First-principles data

CoSi2(111) (bare, Si-Co-Si termination), surface Co atom (bonded to 6 Si, and to C and Al of the adsorbate; 0.1 Å below the adsorbate-free surface's top heavy atom) beside intact adsorbed AlMe3, θ = 0.91 nm⁻²
functional: r2SCAN ΔSCF on r2SCAN+rVV10 geometries
remark: its lab check passed, but had no case like this; at best metastable, as a reacted form is lower
Co 2p3/2 CLS relative to the substrate component: -0.16 eV
Co 2p3/2 initial-state shift vs. the substrate line: 0.09 eV
final-state contribution to the Co 2p3/2 core-level shift relative to the substrate peak: -0.25 eV

hydrogen-passivated Si(100)-2×1 surface with a single H on every dimer atom, Cl atom (in ClMoO2; bonded to Mo) of the adsorbed product of the step Si-H* + MoO2Cl2 → Si-MoO2Cl* + HCl, θ = 0.85 nm⁻²
functional: r2SCAN on r2SCAN+rVV10 geometries
remark: the product may have lower forms
Bader atomic charge q(Cl) in the electronic ground state: -0.51 e

initially bare AlN(10-10), after replacing 2.2 N per nm² by 3 Br each, reaction N(surface) + 3 HBr(g) → 3 Br(surface) + NH3(g), 0.93 nm² cell
functional: HSE06//r2SCAN+rVV10
remark: not checked against measurements
mean energy change of the reaction on going from zero to this coverage: -4.36 eV
mean ΔE_rxn from 1.1 nm⁻² up to this coverage: -4.03 eV

the reaction Si2Cl6* → SiCl2SiCl3* + Cl* on Si-terminated Mo3Si(110)
functional: optB88-vdW//rev-vdW-DF2
remark: not checked against measurements
reaction energy for separately adsorbed reactants and products: -1.33 eV

the gas-phase dissociation CoH2Cl → CoHCl + H
functional: PBE0-D3(BJ)//ωB97X-D3(BJ)
remark: not checked against measurements; a ground state's spin is unsure; a species has a lower, rearranged form
bond dissociation energy at 0 K: 0.45 eV

4H-silicon carbide in No. 186, H at an interstitial site neighboring a native C interstitial, 4H polytype, charge 0, spin 1/2, about Cs symmetry, nucleus: C with 1 H at 1.09 Å, 1 C at 1.40 Å and 2 Si at 1.81 Å, part of the defect, 1.4 Å from the atom with the most spin
functional: r2SCAN on HSE06 geometries
remark: in a test radical the isotropic part was over 25% off the all-electron value
¹³C Fermi contact term a: -2.31 MHz
dipolar part of the ¹³C hyperfine interaction, (A∥ − A_iso)/2: 8.50 MHz

atomic O adsorbed on a free sheet of graphene, coverage 0.77 per nm²
functional: RPBE-D3//r2SCAN+rVV10
remark: not checked against measurements
adsorption energy E_ads (negative = exothermic): -1.78 eV
ΔE_ads relative to ½ O2(g): 1.12 eV

wurtzite GaN with Mg on 6.25% of the cation sites and compensating vacancies on 2.08% of the N sites, stress-free, one quasi-random Ga45Mg3N47 cell, lowest unconstrained path found for polarization reversal in 48 formula units
functional: r2SCAN+rVV10
remark: not checked against measurements
barrier height for polarization switching: 100.2 meV per formula unit

beta-silicon nitride, P atom occupying a Si lattice site neighboring a P atom occupying a Si lattice site, charge +1, spin 1/2, about C1 symmetry, nucleus: Si with 4 N at 1.73 to 1.76 Å, 2.94 Å from the atom with the most spin
functional: DD-PBE0 on HSE06 geometries
remark: this charge is never the stable one; the isotropic part lacks core polarization
isotropic hyperfine constant a(²⁹Si): -21.2 MHz
silicon-29 dipolar hyperfine coupling constant (A∥ − A_iso)/2: -0.87 MHz

In-Zn-O in the amorphous phase (In:Zn at. ratio 1:3), Zn atom (neighbours O at 2.00, 2.04, 2.09, 2.11 and 2.37 Å; H at 1.74 Å; nearest metal Zn at 2.78 Å; 1.74 Å from the defect) at interstitial H (charge 0; as H on metal; nearest metals Zn at 1.7 Å, Zn at 1.8 Å, Zn at 2.8 Å, Zn at 2.9 Å and In at 2.9 Å)
functional: HSE06 on r2SCAN geometries
remark: a learned potential made the glass; the structure isn't a minimum in HSE06; the isotropic part lacks core polarization; this form is never the stable one in HSE06
isotropic value of the ⁶⁷Zn hyperfine A tensor: -46.2 MHz
principal ⁶⁷Zn hyperfine coupling constant of smallest magnitude: -30.1 MHz
intermediate-magnitude ⁶⁷Zn A-tensor principal component: -47.7 MHz
⁶⁷Zn HFC tensor principal value of greatest magnitude: -60.8 MHz

gas-phase dissociative electron attachment e⁻ + AlBr3(OMe2) → AlBr2(OMe2)⁻ + Br
functional: B2GP-PLYP-D3(BJ)//ωB97X-D3(BJ)
remark: not checked against measurements
thermodynamic threshold (T = 0 K): 2.95 eV

Mg and Ti co-doped wurtzite AlN (8.33% and 8.33% of cation sites, respectively), unstressed, disorder represented by a single Al40Mg4Ti4N48 quasirandom cell
functional: PBEsol
remark: the same calculation in HSE06 missed its lab check
calculated VBM–CBM gap (counting any defect levels): 2.0 eV

interstitial C in a heterostructure of monoclinic HfO2(010) between TiN(001) electrodes, N = 9.4×10¹³ cm⁻², 2.1 Å from the electrode's outermost plane at interface 1
functional: r2SCAN
remark: one site in one model; the defect moves or rebonds away from this site; includes another atom's leaving its site; includes a wider rearrangement of the stack; only its sign was checked against measurements
ΔΦ_B,n (> 0 when the effective work function increases): 0.91 eV

reaction PH3(a) → PH2(a) + H(a) on δ-Ni2Si(100), Ni termination, b < a < c axis convention
functional: RPBE//rev-vdW-DF2
activation barrier relative to the adsorbed reactant: 0.25 eV
TS energy vs. gas-phase reactant: -0.83 eV

aqueous cleavage of the Ge-S bond of Ge(OH)3-SGeH3 (a cluster model of sulfur-passivated germanium) by HF, 1 M etchant, 3 more waters treated explicitly, associative channel
functional: ωB97M-V/C-PCM//B3LYP-D4
remark: this method missed its lab check; a lower path may exist
maximum Gibbs energy rise from the reactants or any minimum to a later transition state at 25 °C: 72.1 kJ/mol
log10 of the per-bond transition state theory rate in s⁻¹ at 25 °C in 1 M etchant: 0.2

fluorinated (-111) surface of monoclinic HfO2 with 18.3 F atoms per nm², reaction HfCl4* → Hf vacancy + HfCl4(g) at a top Hf atom (originally bonded to already come out onto the surface, 6.3 Å from its site, and has 6 F), for a reconstructed variant of the surface, lateral cell area 1.31 nm²
functional: HSE06-D3(BJ)//r2SCAN+rVV10
remark: not checked against measurements; a state may be metastable; includes a rearrangement of the surface; the surface has many rebuilt forms, and lower ones may exist; the surface is metastable, as it has a lower form
ΔE_des of the etch product: 2.35 eV

loss of one H atom from adsorbed CHC(CF3)O to the Rh(111) surface, leaving CC(CF3)O* and H*
functional: rev-vdW-DF2
remark: not checked against measurements
reaction energy for separately adsorbed reactants and products: -0.05 eV

Sb-doped 4H-SiC (P6₃mc, 1.3×10²¹ cm⁻³, 2.78% of C sites substituted), ordered array of neutral impurities on hexagonal (h) sites, 4 nearest-neighbor Si, pure host's r2SCAN lattice, local symmetry 3m, spin-orbit coupling neglected
functional: HSE06 on r2SCAN geometries
remark: not checked against measurements; another form is close in energy, and other methods may prefer it
number of conduction-band electrons per donor: 1

dissociation of [Ni(CH2N5)(H2O)5]⁺ into [Ni(CH2N5)(OH)(H2O)4] and H⁺ in aqueous solution, ligand, in any protonation state: 5-aminotetrazolate
functional: ωB97M-V/C-PCM//B3LYP-D4 with no outer waters and a literature proton hydration energy
remark: the same calculation in ωB97M-V/SMD missed its lab check
acid dissociation exponent at 25 °C: 11.3

TiSi2 (titanium disilicide) in No. 70, native Si interstitial, a < b < c axis setting
functional: PBEsol
remark: not checked against measurements
effective formation energy at 300 °C and exact stoichiometry: 2.48 eV

amorphous InGaZnO4 with a low mass density of 4.75 g cm⁻³, O atom (bonded to 1 In and 3 Zn; 3.28 Å from the defect) at interstitial H (charge +1; as a hydroxyl; nearest metals In at 2.6 Å, In at 2.6 Å, Ga at 2.8 Å, Zn at 3.4 Å and In at 3.5 Å)
functional: r2SCAN
remark: not checked against measurements; a learned potential made the glass; without the cell's charged background, about 0.2 eV higher per unit of positive charge; with the core hole its sign may differ
O 1s BE shift (initial state only) vs. mean O BE of the defect-free film: -0.11 eV
O 1s BE shift (initial state only, same atom, defective minus pristine): -0.01 eV

perovskite SrTiO3 with 1 Ba for Sr in 4 formula units, (001) film at 0% biaxial strain, space group Pm, pseudocubic axes a ≤ b, single domain at 0 K and fixed strain
functional: LDA
remark: the same calculation in r2SCAN+rVV10 missed its lab check; for one orientation of the dopants; seems to include a switch that may be irreversible; the cell is polar, so this may be a frozen ferroelectric's response; its symmetry isn't settled; r2SCAN+rVV10 missed a lab check of how strain shifts anatase's soft mode; omits the quantum motion that keeps real SrTiO3 non-polar
P_ind normal to the film (E = 1 MV/cm, softer sense): 27.93 μC cm⁻²
out-of-plane W_st at 1 MV/cm (softer field polarity): 4.93 J/cm³

Si-N bond breaking in silicon nitride (modeled by the cluster Si(NH2)2(OH)-NHSiH3) by an aqueous etchant of HF plus HCl, associative reaction path, 1 M etchant as a preformed complex, 3 added explicit waters
functional: ωB97M-V/C-PCM//B3LYP-D4
remark: this method missed its lab check
ΔG_RC relative to isolated reactants (T = 25 °C): -28.0 kJ/mol
Gibbs free energy change at 25 °C from the separated reactants to transition state 1 (Si-F bond-forming step): -9.7 kJ/mol
G_rel of the 1st intermediate (adduct, T = 25 °C, referenced to separated reactants): -109.5 kJ/mol
ΔG(separated reactants → adduct Int2) at 25 °C: -101.3 kJ/mol
free energy of adduct intermediate IM3 with respect to the isolated reactants at 25 °C: -75.9 kJ/mol
Gibbs free energy of the fourth transition state (2 H transfers) relative to the separated reactants at 25 °C: -67.3 kJ/mol

gas-phase dissociative electron attachment e⁻ + GaMe2(OH) → GaMe(OH) + CH3⁻
functional: PBE0-D3(BJ)//ωB97X-D3(BJ)
remark: not checked against measurements
thermodynamic threshold (T = 0 K): 3.15 eV